Computed values

At the r²SCAN+rVV10 level, C2H9Ag2N2S3Sb (space group Pc) shows a single-crystal elastic constant C46 of -2.9 GPa.